DFT results

With r2SCAN+rVV10, we obtain for an S atom (in SH; bonded to H, and to Ga of the surface; accepting an H bond from O) of the adsorbed product of the step OH* + H2S → SH* + H2O on hydroxyl-covered β-Ga2O3(010) slab with 5.8 terminal and 5.8 bridging OH per nm² of surface (surface coverage 0.73 nm⁻²) (remark: the product may have lower forms) a bond length S-H of 1.35 Å, a bond length S-Ga (to the surface) of 2.28 Å, a hydrogen-bond length from H to its acceptor (accepted from O) of 2.33 Å and a height above the adsorbate-free surface's top heavy atom of 0.2 Å.